DFT results

At the HSE level, Br2 Ga1 H2 P1 (#44) shows a calculated minimum direct band gap of 3.72 eV.

At the HSE level, HgUO4 (mercury uranium oxide) (#166) shows a calculated minimum direct band gap of 3.47 eV.

At the HSE level, NaCrSe (sodium chromium selenide) (#129) shows a calculated minimum direct band gap of 0.30 eV.

According to HSE, Ge1 O5 Pb3 (#4) has a calculated minimum direct band gap of 3.40 eV.